DFT results

PET-MAD-S 1.6 (machine-learned potential) gives YZn$_{2}$Al (space group P6$_{3}$/mmc) (using the YPd$_{2}$Al cell parameters) a Voigt–Reuss–Hill shear modulus of 36.39 GPa, a Hill-averaged Young's modulus of 92.85 GPa, an elastic stiffness constant C$_{11}$ of 132.9 GPa, an elastic stiffness constant C$_{12}$ of 50.51 GPa, an elastic stiffness constant C$_{13}$ of 53.83 GPa and an elastic stiffness constant C$_{33}$ of 70.62 GPa.

DFT-r2SCAN predicts that ordered In$_{0.6}$Al$_{0.4}$P$_{0.6}$Sb$_{0.4}$ (space group Imm2) (uniaxial [100] strain of +0.5%) has a harmonic mean of the directional hole effective masses of 0.200 m₀, a strain energy per atom of 0.183 meV atom⁻¹ and a stress along the uniaxial loading direction (positive for tension) of 0.437 GPa.